The (102) surface of LuScTi4Ni8Pd10 (P4/mmm) (no spin) was studied in r2SCAN, where its surface formation energy equals 2.06 J m⁻². Cs6Zn2O5 (Cm) was studied in HSE06, where its calculated VBM–CBM gap equals 3.15 eV.